Within hybrid DFT (HSE06), MnFeZn₄ [#71] (sheared by +1.12% between the [100] and [001] axes) is found to have a net spin moment of 1.1 μB/atom.

Within DFT (r2SCAN), FeCo₉Pt₂ [#156] ((112̄0) biaxial strain, ε = +3%) is found to have a net spin moment of 1.7 μB/atom.

FePt₂Rh [#119] was studied in DFT (r2SCAN), where its net spin moment equals 1.2 μB/atom.

UPt₄B [#191] was studied in WC, where its net spin moment equals 0.4 μB/atom.

Within DFT (PBEsol), MnFe3PtNi3 [P-4m2] is found to have a net spin moment of 0.0 μB/atom.

CuPtF₆ [#163] was studied in DFT (r2SCAN), where its net spin moment equals 0.1 μB/atom.

MnSe [#194] (fixed MnTe cell) was studied in DFT (PBEsol), where its net spin moment equals 0.0 μB/atom.

Mn₄Ga₂GeC [#164] was studied in rMS-RPBEl, where its net spin moment equals 1.4 μB/atom.

Within PBE0-1/3, C₁₂H₁₄MnN₄O₁₄ [#2] is found to have a net spin moment of 0.1 μB/atom.

DyLuNi2Ga4 [Amm2] was studied in DFT (r2SCAN) (remark: not the ground state), where its net spin moment equals 0.6 μB/atom.

Within r²SCAN+D3(BJ), VO₂(R) (sheared by +1.5% between the [001] and [100] axes) is found to have a net spin moment of 0.3 μB/atom.

FePb₄ [#124] was studied in PBEsol+SOC, where its net spin moment equals 0.4 μB/atom.

VPd₅Te [#123] (uniaxial strain ∥ [001]: +1.5%) was studied in OFR2, where its net spin moment equals 0.0 μB/atom.

Within r²SCAN+rVV10, YReNi4 [F-43m] is found to have a net spin moment of 0.7 μB/atom.

Within WC, Sc₂CrAuC [#65] (120° spiral spin structure) is found to have a net spin moment of 0.0 μB/atom.

Sr₂Ag₂NiO₂Se₂ [#139] was studied in hybrid DFT (HSE06), where its net spin moment equals 0.2 μB/atom.

Within DFT (PBEsol), NiZr₄N₅ [#87] is found to have a net spin moment of 0.1 μB/atom.

Pt₇Ni [#225] (uniaxial strain ∥ [111]: -3%) was studied in hybrid DFT (HSE06), where its net spin moment equals 0.4 μB/atom.

Within hybrid DFT (HSE06), CrPd₅Cu₂ [#139] (fixed CrNi₅Cu₂ cell) (remark: doubtful: it relaxed to a cell whose proportions differ from the given one's by over 8%) is found to have a net spin moment of 0.5 μB/atom.

Cu₂CrI₆ [#146] was studied in r²SCAN+rVV10, where its net spin moment equals 0.3 μB/atom.

C₁₀H₂₄N₂NiO₆ [#5] (2 GPa) was studied in HISS, where its net spin moment equals 0.0 μB/atom.

Within DFT (r2SCAN), Fe2Co5Ni [I4/mmm] (-3% uniaxial strain along [001], other dimensions held) is found to have a net spin moment of 1.9 μB/atom.

IrCuO₄ [#65] was studied in PBEsol+SOC, where its net spin moment equals 0.1 μB/atom.

LiOsAs2O6 [R3] was studied in TASK, where its net spin moment equals 0.3 μB/atom.